Within r2SCAN, Sc8C3P2 in C2/m is found to have a Sc 3d orbital occupancy per atom of 1.8, a centre of gravity of the occupied Sc 3d states with respect to the Fermi energy of -2.23 eV, a C 2p orbital occupancy per atom of 3.5, a centre of gravity of the occupied C 2p states with respect to the Fermi energy of -2.65 eV, a P 3p orbital occupancy per atom of 4.2 and a centre of gravity of the occupied P 3p states with respect to the Fermi energy of -3.34 eV.
Within r2SCAN, the Y-Ag-Au compound Y5AgAu2 in I4/mcm is found to have an Y 4d orbital occupancy per atom of 2.1, a centre of gravity of the occupied Y 4d states with respect to the Fermi energy of -1.68 eV, an Ag 4d orbital occupancy per atom of 9.7, a centre of gravity of the occupied Ag 4d states with respect to the Fermi energy of -4.90 eV, an Au 5d orbital occupancy per atom of 9.5 and a centre of gravity of the occupied Au 5d states with respect to the Fermi energy of -5.27 eV.
Within r2SCAN, ordered Ba0.5Sr0.5AgSeF in P4mm is found to have a F 2p orbital occupancy per atom of 5.7 and a F 2p-band center vs. VBM (occupied states) of -5.13 eV.
the lanthanum rhodium silicide LaRh6Si4 in P-6m2 was studied in r2SCAN, where its Si 3p orbital occupancy per atom equals 2.6 and its centre of gravity of the occupied Si 3p states with respect to the Fermi energy equals -4.33 eV.
BaV2O5(SeO3) in Pnma was studied in r2SCAN, where its Ba 5p orbital occupancy per atom equals 6.0, its Ba 5p-band center vs. VBM (occupied states) equals -9.93 eV, its V 3d orbital occupancy per atom equals 2.9, its V 3d-band center vs. VBM (occupied states) equals -3.18 eV, its Se 4p orbital occupancy per atom equals 2.1 and its Se 4p-band center vs. VBM (occupied states) equals -4.46 eV.
MnMgSbO6 in P-31c was studied in r2SCAN+U, where its Mn 3d orbital occupancy per atom equals 4.7, its centre of gravity of the occupied Mn 3d states with respect to the Fermi energy equals -4.04 eV, its Sb 5s orbital occupancy per atom equals 0.7, its centre of gravity of the occupied Sb 5s states with respect to the Fermi energy equals -7.91 eV, its Sb 5p orbital occupancy per atom equals 1.0 and its centre of gravity of the occupied Sb 5p states with respect to the Fermi energy equals -4.72 eV.
Within r2SCAN+rVV10, the sodium barium lead bromide Na2BaPbBr6 in R3 is found to have a Ba 5p orbital occupancy per atom of 6.0, a Ba 5p-band center vs. VBM (occupied states) of -11.50 eV, a Pb 6s orbital occupancy per atom of 2.0, a Pb 6s-band center vs. VBM (occupied states) of -6.20 eV, a Pb 6p orbital occupancy per atom of 1.3 and a Br 4p orbital occupancy per atom of 5.6.
the Pd-Pt-Sn compound Pd2PtSn4 in R-3m was studied in r2SCAN, where its Sn 5p orbital occupancy per atom equals 2.5 and its centre of gravity of the occupied Sn 5p states with respect to the Fermi energy equals -3.55 eV.
the Ru-Ir-Ga compound Ru2IrGa3 in P4/mmm was studied in r2SCAN, where its Ga 4p orbital occupancy per atom equals 2.0 and its centre of gravity of the occupied Ga 4p states with respect to the Fermi energy equals -4.35 eV.
Within r2SCAN+rVV10, BiN2F5 in Immm is found to have a Bi 6s orbital occupancy per atom of 0.9, a Bi 6s-band center vs. VBM (occupied states) of -7.73 eV, a Bi 6p orbital occupancy per atom of 0.8, a Bi 6p-band center vs. VBM (occupied states) of -3.09 eV, a N 2p orbital occupancy per atom of 3.0 and a N 2p-band center vs. VBM (occupied states) of -1.58 eV.
Ca10Bi3Sb3 in P-62m was studied in r2SCAN+rVV10, where its Bi 6s orbital occupancy per atom equals 1.8, its centre of gravity of the occupied Bi 6s states with respect to the Fermi energy equals -11.27 eV, its Bi 6p orbital occupancy per atom equals 4.9, its centre of gravity of the occupied Bi 6p states with respect to the Fermi energy equals -2.66 eV, its Sb 5s orbital occupancy per atom equals 1.8 and its centre of gravity of the occupied Sb 5s states with respect to the Fermi energy equals -9.62 eV.
Within r2SCAN+rVV10, Cs3BiSe3 in P213 is found to have a Cs 5p orbital occupancy per atom of 6.0, a Cs 5p-band center vs. VBM (occupied states) of -7.83 eV, a Bi 6s orbital occupancy per atom of 1.8, a Bi 6s-band center vs. VBM (occupied states) of -10.09 eV, a Bi 6p orbital occupancy per atom of 2.6 and a Se 4p orbital occupancy per atom of 5.0.
the calcium lanthanum copper oxide CaLaCu2O5 in P4/mmm was studied in r2SCAN, where its La 5d orbital occupancy per atom equals 1.1, its centre of gravity of the occupied La 5d states with respect to the Fermi energy equals -3.34 eV, its La 4f orbital occupancy per atom equals 0.2, its centre of gravity of the occupied La 4f states with respect to the Fermi energy equals -2.41 eV, its Cu 3d orbital occupancy per atom equals 9.1 and its centre of gravity of the occupied Cu 3d states with respect to the Fermi energy equals -3.29 eV.
Within r2SCAN, the lanthanum cobalt boride LaCo12B6 in R-3m is found to have a La 5d orbital occupancy per atom of 2.2, a centre of gravity of the occupied La 5d states with respect to the Fermi energy of -3.08 eV, a La 4f orbital occupancy per atom of 0.2, a centre of gravity of the occupied La 4f states with respect to the Fermi energy of -1.88 eV, a Co 3d orbital occupancy per atom of 7.8 and a centre of gravity of the occupied Co 3d states with respect to the Fermi energy of -2.28 eV.
the bismuth indium ruthenium oxide BiInRuO6 in P-31c was studied in r2SCAN, where its In 5p orbital occupancy per atom equals 0.7, its centre of gravity of the occupied In 5p states with respect to the Fermi energy equals -3.97 eV, its Ru 4d orbital occupancy per atom equals 5.5, its centre of gravity of the occupied Ru 4d states with respect to the Fermi energy equals -4.34 eV, its O 2p orbital occupancy per atom equals 4.8 and its centre of gravity of the occupied O 2p states with respect to the Fermi energy equals -3.09 eV.
Within r2SCAN, the Ti-Pd-In compound TiPd3In2 in P4/mmm is found to have an In 5p orbital occupancy per atom of 2.2 and a centre of gravity of the occupied In 5p states with respect to the Fermi energy of -3.70 eV.
Within r2SCAN, V6FeSn in Pm-3 is found to have a V 3d orbital occupancy per atom of 4.0, a centre of gravity of the occupied V 3d states with respect to the Fermi energy of -1.58 eV, a Fe 3d orbital occupancy per atom of 6.7, a centre of gravity of the occupied Fe 3d states with respect to the Fermi energy of -2.51 eV, a Sn 5s orbital occupancy per atom of 1.3 and a centre of gravity of the occupied Sn 5s states with respect to the Fermi energy of -8.85 eV.
Within r2SCAN+rVV10, the bismuth gallium selenide BiGaSe in P3m1 is found to have a Ga 4p orbital occupancy per atom of 1.8, a Se 4p orbital occupancy per atom of 4.4 and a centre of gravity of the occupied Se 4p states with respect to the Fermi energy of -3.62 eV.
Within r2SCAN+rVV10, SnSbSe4 in P2/m is found to have a Se 4p orbital occupancy per atom of 4.4 and a centre of gravity of the occupied Se 4p states with respect to the Fermi energy of -2.79 eV.
Within r2SCAN, PtY4Se2S in P2/m is found to have a S 3p orbital occupancy per atom of 4.7 and a centre of gravity of the occupied S 3p states with respect to the Fermi energy of -5.11 eV.
Sc6SiS4 in Cmcm was studied in r2SCAN, where its Sc 3d orbital occupancy per atom equals 2.0, its centre of gravity of the occupied Sc 3d states with respect to the Fermi energy equals -2.84 eV, its Si 3p orbital occupancy per atom equals 3.4, its centre of gravity of the occupied Si 3p states with respect to the Fermi energy equals -2.41 eV, its S 3p orbital occupancy per atom equals 4.7 and its centre of gravity of the occupied S 3p states with respect to the Fermi energy equals -5.56 eV.
Within r2SCAN, the Mg-Cu-Ga compound Mg3Cu2Ga9 in Immm is found to have a Cu 3d orbital occupancy per atom of 9.7, a centre of gravity of the occupied Cu 3d states with respect to the Fermi energy of -3.83 eV, a Ga 4s orbital occupancy per atom of 1.1, a centre of gravity of the occupied Ga 4s states with respect to the Fermi energy of -6.86 eV, a Ga 4p orbital occupancy per atom of 2.5 and a centre of gravity of the occupied Ga 4p states with respect to the Fermi energy of -4.00 eV.
the Sr-Ca-Zn-Sn compound SrCaZnSn in F-43m was studied in r2SCAN, where its Zn 3d orbital occupancy per atom equals 10, its centre of gravity of the occupied Zn 3d states with respect to the Fermi energy equals -7.59 eV, its Sn 5s orbital occupancy per atom equals 1.7, its centre of gravity of the occupied Sn 5s states with respect to the Fermi energy equals -7.21 eV, its Sn 5p orbital occupancy per atom equals 4.2 and its centre of gravity of the occupied Sn 5p states with respect to the Fermi energy equals -1.68 eV.
CsBa2NpO5 in Immm was studied in r2SCAN+U, where its Cs 5p orbital occupancy per atom equals 5.9, its Cs 5p-band center vs. VBM (occupied states) equals -8.79 eV, its Ba 5p orbital occupancy per atom equals 5.9, its Ba 5p-band center vs. VBM (occupied states) equals -12.06 eV, its Np 6d orbital occupancy per atom equals 1.6 and its Np 6d-band center vs. VBM (occupied states) equals -3.57 eV.